DFT results

copper [Fm-3m], Zn_Cu-O_i pair, 108-site supercell, pair separation 4.03 Å, 1 common host neighbor, O coordinated by 6 Cu
functional: DFT (r2SCAN)
shortest O-Cu distance: 1.96 Å